Calculated properties

Hf2Zr3MoN6 in P-62m; DFT-r2SCAN; unit-cell edge length a: 5.381 angstrom; unit-cell parameter c: 5.519 angstrom; volumetric mass density: 9.726 g/cc; nearest-neighbor distance averaged over all atoms: 2.250 angstrom
ScPd2Zn3 in P4mm; MACE-MPA-0 (machine-learned potential); Voigt–Reuss–Hill shear modulus: 24.22 GPa; E_Hill: 66.40 GPa; second-order elastic constant C11: 94.64 GPa; second-order elastic constant C12: 88.20 GPa; second-order elastic constant C13: 68.10 GPa; second-order elastic constant C33: 132.7 GPa